First-principles data

MgO, Ga–vacancy complex (GaMg–VMg), ground-state configuration in each charge state by hybrid DFT (HSE06) (remark: not checked against measurements) => (0/1−) CTL above the VBM 0.73 eV, pressure coefficient of the energy separation from the VBM up to the (0/-1) level 4 meV/GPa, shift per unit pressure of the (0/-1) trap depth measured from the conduction band edge, E_C − E_T 60 meV/GPa